Simulation summary

rigid-ion Morse (force field) gives reidite (zirconium(IV) silicate) (I4_1/a, tetragonal) (+2.4% biaxial (001) strain at constant perpendicular cell length) a lowest zone-center optical phonon frequency (negative if imaginary) of 219.4 cm^-1. PET-OMat-S+D3(BJ) (machine-learned potential) predicts that Ga3Al2PAs4 (R3m, rhombohedral) (uniaxial [11-20] strain of -2.4%) has a lowest zone-center optical phonon frequency (negative if imaginary) of 42.43 cm^-1.